At the hybrid DFT (HSE06) level, LiMgLa2Co2Si4 (C222) shows a net magnetization of 0.3 Bohr magnetons per atom.
At the DFT (r2SCAN) level, Ir3Co4 (Immm) (at 3 GPa) shows a density of states within about 0.2 eV of the Fermi energy of 1.161 states/eV per atom, an electron spin polarization in an energy window around E_F of -35.30 % and a highest spin magnetic moment among all atomic sites of 2.017 μ_B.